Computed values

r2SCAN+rVV10 run on freestanding Hf0.5Zr0.5O2 membrane with (112) faces and 8 cation layers, derived from the tetragonal P42/nmc polymorph, indexed using lattice parameters 3.6, 3.6 and 5.2 Å, alternating planes of hafnium and zirconium, uptake of 3 H2O per 37 Å² cell on each face (remark: not checked against measurements; it may have no barrier to the lower form; only metastable) finished: surface relaxation of the metal-layer spacing d_1,2 compared with the bulk crystal (first layer outermost, mean of both surfaces) = -7.0 %, surface relaxation of the metal-layer spacing d_2,3 compared with the bulk crystal (first layer outermost, mean of both surfaces) = 7.5 %, surface relaxation of the metal-layer spacing d_3,4 compared with the bulk crystal (first layer outermost, mean of both surfaces) = -1.4 %, surface relaxation of the metal-layer spacing d_4,5 compared with the bulk crystal (first layer outermost, mean of both surfaces) = 3.1 %